DFT results

PBEsol, from the optical spectrum gives rhodium gallium germanide (RhGaGe) (F4̄3m) (wavelength: 800, thickness: 10) a Drude plasma frequency of 7.11 eV. r2SCAN, from the optical spectrum gives calcium aluminum silicide (CaAlSi₃) (P3m1) a Drude plasma frequency of 4.93 eV. r2SCAN, from the optical spectrum gives Y₅Ga₃ intermetallic (C2/m) a Drude plasma frequency of 1.54 eV. r2SCAN, from the optical spectrum predicts that NaGa4 (I4/mmm) has a Drude plasma frequency of 5.62 eV. r2SCAN+rVV10, from the optical spectrum gives barium palladium telluride (Ba₂PdTe₄) (Immm) a Drude plasma frequency of 4.34 eV. r2SCAN+rVV10, from the optical spectrum predicts that HfISe (P4₂/mmc) has a Drude plasma frequency of 2.91 eV. r2SCAN, from the optical spectrum gives Pt5AgP (P4/mmm) a Drude plasma frequency of 5.54 eV. r2SCAN, from the optical spectrum predicts that MgPdSb (P63mc) has a Drude plasma frequency of 5.00 eV. r2SCAN+rVV10, from the optical spectrum gives BaIn₄ intermetallic (I4/mmm) a Drude plasma frequency of 4.05 eV. r2SCAN, from the optical spectrum predicts that calcium osmium boride (CaOsB) (P4/nmm) (wavelength: 1000, thickness: 10) has a Drude plasma frequency of 3.85 eV. r2SCAN, from the optical spectrum predicts that LiCaSn₄ intermetallic (P4/mmm) has a Drude plasma frequency of 6.10 eV. r2SCAN, from the optical spectrum gives Ra₃Au intermetallic (Immm) (wavelength: 633, thickness: 10) a Drude plasma frequency of 2.40 eV. PBEsol, from the optical spectrum gives NaHg intermetallic (Pmma) (wavelength: 800, thickness: 10) a Drude plasma frequency of 6.71 eV. r2SCAN, from the optical spectrum gives AgIBr (Cm) (wavelength: 700, thickness: 10) a Drude plasma frequency of 3.73 eV. r2SCAN, from the optical spectrum predicts that Li₄ZrPt₃Au₂ intermetallic (P4/mmm) has a Drude plasma frequency of 5.25 eV. r2SCAN, from the optical spectrum gives BaMo2N4 (P6322) a Drude plasma frequency of 2.02 eV.